trigonal In3AuSc2 (space group P3m1, no. 156) | PET-MAD-S 1.6 (machine-learned potential) | bulk modulus: 70 GPa
orthorhombic AgTi2 (space group Cmcm, no. 63) | DFT (PBEsol) | density: 6.877 g/cm³ | mean distance to the nearest neighbour: 2.783 Å | lattice constant a: 4.127 Å | lattice constant b: 12.60 Å | lattice constant c: 3.782 Å
tetragonal BiScIn (space group P4/nmm, no. 129) | vdW-DF2 (remark: without LO-TO splitting) | highest zone-center phonon frequency: 172 cm⁻¹
orthorhombic GaScGe (space group Cmcm, no. 63) | DFT (PBEsol) | bulk modulus: 88 GPa
triclinic C9H5N (space group P-1, no. 2), under biaxial strain of +1.5% in the (001) plane | AK13 | computed band gap: 3.2 eV
orthorhombic PtSi4 (space group Ccce, no. 68), at p = 7.5 GPa | DFT-LDA | volume: 14 Å³ per atom
triclinic C10H24Cu2N4O8 (space group P-1, no. 2) | HSE12s (remark: not the ground state) | computed band gap: 4.6 eV
tetragonal Al6Ni4PtIr (space group I4mm, no. 107) | HSE06 hybrid DFT | density of states within about 0.4 eV of the Fermi level: 0.280 states/eV per atom